Computed values

When Pt5HgAl2 (Cmmm) is calculated with r2SCAN meta-GGA, the lattice constant a is 7.705 Å, the lattice constant b is 8.065 Å, the lattice constant c is 3.982 Å, the density is 16.51 g/cm³, the mean distance to the nearest neighbour is 2.686 Å and the mean distance from Hg to its 12 nearest neighbours is 2.854 Å.

We ran DFT (PBEsol) on an Al atom occupying a Pb lattice site in orthorhombic caesium lead chloride (#62) (12.5% Al doping) and found that its lattice constant a is 7.805 Å, its lattice constant b is 10.99 Å, its lattice constant c is 7.741 Å, its mean distance from the doped site to its 6 nearest neighbours is 2.449 Å and its change in volume per atom is -3.369 %.

We ran r2SCAN meta-GGA on As substituting for P (5-fold site) in MoP2 (Cmc21) (12.5% As) and found that its lattice constant a is 3.181 Å, its lattice constant b is 11.26 Å, its lattice constant c is 5.041 Å, its mean distance from the doped site to its nearest neighbour is 2.242 Å and its change in volume per atom is 1.995 %.

We ran HSE06 hybrid DFT on a Sn atom occupying a Sb lattice site (site 2 of 2) in ordered Rb0.5K0.5SbS2 (#5) (site fraction 1/8) and found that its lattice constant a is 8.976 Å, its lattice constant b is 9.757 Å, its lattice constant c is 6.910 Å, its mean distance from the doped site to its 4 nearest neighbours is 2.567 Å and its change in volume per atom is 0.316 %.

When a Cl atom occupying a S lattice site (site 1 of 3) in Ba2TeS4 (#11) (site fraction 1/16) is calculated with r2SCAN meta-GGA, the lattice constant a is 7.309 Å, the lattice constant b is 6.687 Å, the lattice constant c is 8.965 Å, the mean distance from the doped site to its nearest neighbour is 3.102 Å and the change in volume per atom is 0.142 %.

We ran r2SCAN meta-GGA on Zr3Hf4C2N5 (#107) and found that its lattice constant a is 3.239 Å and its lattice constant c is 32.15 Å.

We ran r2SCAN meta-GGA on Se substituting for Te (3-fold site) in Sb4Te3 (R-3m) (8.33% Se) and found that its lattice constant a is 4.298 Å, its lattice constant c is 43.44 Å, its mean distance from the doped site to its 3 nearest neighbours is 2.822 Å and its change in volume per atom is -0.735 %.

When a Bi atom occupying a Sn lattice site in SnRh2RuSc4 (#166) (site fraction 1/4) is calculated with r2SCAN meta-GGA, the lattice constant a is 4.633 Å, the lattice constant c is 23.35 Å, the mean distance from the doped site to its 14 nearest neighbours is 3.152 Å and the change in volume per atom is 0.895 %.

We ran r2SCAN meta-GGA on a Ni atom occupying a Pd lattice site in Pd3Ba4 (#220) (site fraction 1/12) and found that its lattice constant a is 9.790 Å, its mean distance from the doped site to its 4 nearest neighbours is 3.134 Å and its change in volume per atom is -0.527 %.

We ran HSE06 hybrid DFT on a Ti atom occupying a Si lattice site (site 1 of 2) in 4H-carborundum (#186) (25% Ti doping) and found that its lattice constant a is 3.134 Å, its lattice constant c is 10.30 Å, its mean distance from the doped site to its 4 nearest neighbours is 1.990 Å and its change in volume per atom is 6.465 %.

When ordered Cd0.5Zn0.5Se0.875Te0.125 (#6) is calculated with r2SCAN meta-GGA, the lattice constant a is 7.277 Å, the lattice constant b is 4.205 Å and the lattice constant c is 14.03 Å.

We ran r2SCAN meta-GGA on Nb substituting for Ti (3-fold site) in Ti4GaC3 (P63/mmc) (12.5% Nb) and found that its lattice constant a is 3.090 Å, its lattice constant c is 23.23 Å, its mean distance from the doped site to its 3 nearest neighbours is 2.140 Å and its change in volume per atom is 0.850 %.

We ran r2SCAN meta-GGA on a Cu atom occupying a Mn lattice site in FeMnBaAs2 (#119) (site fraction 1/5) and found that its lattice constant a is 4.105 Å, its lattice constant c is 13.23 Å, its mean distance from the doped site to its 4 nearest neighbours is 2.468 Å and its change in volume per atom is 0.078 %.

When a Cd atom occupying a Zn lattice site in Zn2Ag5Ca2 (#123) (site fraction 1/8) is calculated with r2SCAN meta-GGA, the lattice constant a is 4.356 Å, the lattice constant c is 9.684 Å, the mean distance from the doped site to its 5 nearest neighbours is 2.710 Å and the change in volume per atom is 1.291 %.

When a S atom occupying an O lattice site (2-fold site) in VMgO3 (#63) (site fraction 1/24) is calculated with HSE06 hybrid DFT, the lattice constant a is 5.255 Å, the lattice constant b is 10.29 Å, the lattice constant c is 5.216 Å, the mean distance from the doped site to its nearest neighbour is 2.039 Å and the change in volume per atom is 2.045 %.

We ran HSE06 hybrid DFT on a Mo atom occupying a Nb lattice site in VNbO5 (#31) (25% Mo doping) and found that its lattice constant a is 3.706 Å, its lattice constant b is 4.080 Å, its lattice constant c is 12.18 Å, its mean distance from the doped site to its 6 nearest neighbours is 1.939 Å and its change in volume per atom is 0.227 %.

We ran r2SCAN meta-GGA on CaSr3Ba3 (#176) and found that its lattice constant a is 11.52 Å, its lattice constant c is 7.107 Å, its density is 2.908 g/cm³, its mean distance to the nearest neighbour is 4.218 Å and its shortest distance between two atoms is 4.218 Å.

When GaScCa (#129) is calculated with r2SCAN meta-GGA, the lattice constant a is 4.763 Å and the lattice constant c is 6.952 Å.

We ran r2SCAN meta-GGA on Pt5W (#65) and found that its lattice constant a is 3.919 Å, its lattice constant b is 11.78 Å and its lattice constant c is 3.982 Å.

We ran r2SCAN meta-GGA on La3Ag2Al7 (R-3m) and found that its lattice constant a is 5.700 Å and its lattice constant c is 27.05 Å.

When ordered Mg0.25Hg0.75Se0.5Te0.5 (#35) is calculated with r2SCAN meta-GGA, the lattice constant a is 8.964 Å, the lattice constant b is 8.979 Å and the lattice constant c is 6.307 Å.

We ran r2SCAN meta-GGA on a vanadium atom occupying a Sr lattice site in strontium tungsten oxide (#15) (site fraction 1/4) and found that its lattice constant a is 7.543 Å, its lattice constant b is 11.88 Å, its lattice constant c is 5.340 Å, its mean distance from the doped site to its 8 nearest neighbours is 2.507 Å and its change in volume per atom is -4.313 %.

When Ba4SbS2 (#63) is calculated with r2SCAN meta-GGA, the lattice constant a is 4.728 Å, the lattice constant b is 14.99 Å, the lattice constant c is 15.31 Å, the density is 4.501 g/cm³, the mean distance to the nearest neighbour is 3.162 Å and the shortest distance between two atoms is 3.073 Å.

When Al7P4As3 (C2) is calculated with r2SCAN meta-GGA, the lattice constant a is 12.43 Å, the lattice constant b is 5.558 Å and the lattice constant c is 8.785 Å.